Calculated properties

PBE+D3(BJ) run on ordered Zn₀.₅Cd₀.₅CO₃ (space group R3̄) (remark: doubtful: it includes the strain energy of another functional's geometry) finished: energy of mixing from CdCO3 and ZnCO3 in the R-3c structure = -0.259 meV/atom